scalar-relativistic r2SCAN run on an isolated pair of neutral Kr and Tc atoms, lowest electronic state found, relative to the separate atoms (remark: not checked against measurements) finished: pair potential V(r) at r = 0.7 Å = 751.9 eV, pair potential V(r) at r = 0.8 Å = 471.5 eV, pair potential V(r) at r = 0.9 Å = 301.1 eV
one-shot HSE06 on r2SCAN+rVV10 orbitals and geometries run on a free-standing (010) film of 6 cation layers cut from antipolar orthorhombic (Pbca) Hf0.5Zr0.5O2, indexed on a 10.0 × 5.2 × 5.1 Å cell, Hf and Zr in alternate planes, with 5 H2O taken up on each face per 51 Å² cell (remark: not checked against measurements; some molecules are loosely bound and turn easily; sensitive to the arrangement of H; the k-mesh can miss a band edge) finished: ionization energy (IE) on the side with the higher vacuum energy = 6.85 eV, ionisation energy on the lower-vacuum-level side = 6.65 eV, electron affinity referenced to the higher of the slab's two vacuum levels = 1.12 eV, χ (surface with lower E_vac) = 0.92 eV, calculated energy gap (counting any surface states) = 5.73 eV
RPBE-D3//r2SCAN+rVV10 run on SiHMe3 adsorbed on amorphous Si3N4 with 4.3 NH2 and 4.3 NH per nm², coverage 0.86 per nm², reacted: split into SiC3H9 (on N) and H (on Si), 1 Si-H bond opened (remark: not checked against measurements; one small patch, and a learned potential made the glass; the surface is metastable, as it has a lower form; other products may be lower) finished: reaction energy for chemisorption from the gas, with reaction at the surface (negative = exothermic) = -0.65 eV
r²SCAN run on an O vacancy near the interface of La-doped HfO2/SiO2 on Si(001), 0.2 Å into the amorphous HfO2 from interface 2, the first interface of SiO2 with HfO2 (remark: one site in one model; shallow levels aren't counted; includes a wider rearrangement of the stack; a lower structure may be missing) finished: most stable charge state over the full Si bandgap = 2 e
r²SCAN run on NiAl (nickel monoaluminide) in Pm3̄m, cubic, boron at an interstitial site (remark: not checked against measurements) finished: ΔE_f relative to the most stable B site (Ni-rich limit set by E_f = 0 for a native defect) = 1.89 eV, ΔE_f relative to the most stable B site (Al-rich limit set by E_f = 0 for a native defect) = 1.22 eV, relative formation energy of B (most stable site = 0) at chemical potentials midway between the two limits = 1.38 eV
r2SCAN+rVV10//rev-vdW-DF2 run on the reaction BH2F* → BH2* + F* on Rh(211) (remark: the same calculation in rev-vdW-DF2 missed its lab check; only an estimate, as no saddle converged; the slab's lower magnetic state isn't used) finished: forward activation barrier from the adsorbed reactant = 2.12 eV, transition-state level on the energy profile, with the gas-phase reactant as zero = -0.31 eV
RPBE on r2SCAN geometries run on Ir substituted at the Hf position in non-crystalline Hf₄₁Si₁₁N₄₈, site average (remark: not checked against measurements; a learned potential made the glass) finished: substitution energy relative to bulk Ir and bulk Hf = 2.43 eV
PBE0-D3(BJ)//ωB97X-D3(BJ) run on gas-phase dissociation GeH3(OiPr) → GeH2(OiPr) + H (remark: not checked against measurements) finished: bond strength (BDE, 0 K) = 3.34 eV
rev-vdW-DF2 run on reaction C6H6* → cyclo[CCHCHCHCHCH]* + H* on N/Ti-terminated TiN(100) finished: stretched C-H bond length in the TS geometry (bond breaking) = 1.54 Å, transition-state imaginary-mode wavenumber with immobile slab atoms, sign dropped = 1004 cm-1, q_Bader(ads) at the TS = -0.19 e, ZPVE correction to the forward barrier height = -0.15 eV
PBEsol ΔSCF on r2SCAN+rVV10 geometries run on bare monoclinic-phase ZrO₂ (1̄11) substrate, surface Zr atom (bonded to 6 O, and to Cl of the adsorbate; 1.3 Å below the adsorbate-free surface's top heavy atom) beside the adsorbed product of the step MoO2Cl2 → MoO2Cl* + Cl*, areal coverage of 0.75 per square nanometer (remark: its lab check passed, but had no case like this; the product may have lower forms; less sure for a transition metal in a compound) finished: Zr 3d5/2 CLS relative to the substrate component = 0.03 eV
ωB97M-V//ωB97X-D3(BJ) run on bimolecular gas-phase exchange SiH₃N(CH₃)₂ + BCl₃ → SiH₂ClN(CH₃)₂ + BHCl₂ (remark: not checked against measurements) finished: reaction enthalpy ΔH_r (298 K) = -40.8 kJ mol⁻¹, Gibbs free energy change for the reaction at 100 °C and 1 bar = -42.1 kJ mol⁻¹, Gibbs free energy change for the reaction at 200 °C and 1 bar = -42.0 kJ mol⁻¹, Gibbs free energy change for the reaction at 300 °C and 1 bar = -41.8 kJ mol⁻¹, Gibbs free energy change for the reaction at 400 °C and 1 bar = -41.5 kJ mol⁻¹
r2SCAN+rVV10 run on RuAl(110) (clean surface), O atom (in CHO2; bonded to C, and to Al and Ru of the surface) of reacted HCOOH (split into CHO2 (on Al and Ru) and H (on Ru)), areal coverage of 1.00 per square nanometer (remark: other products may be lower) finished: d_O-C = 1.32 Å, bond length between adsorbate O and surface Al = 1.90 Å, bond length between adsorbate O and surface Ru = 2.31 Å, z coordinate relative to the highest non-hydrogen atom of the slab without adsorbate = 1.7 Å